Computed values

According to r2SCAN, holmium aluminate (HoAlO3) in Pnma (for T = 300 K) has a frequency below which heat is carried in 100 nm grains (50%) of 86 cm-1 and a frequency below which heat is carried in 100 nm grains (90%) of 419 cm-1.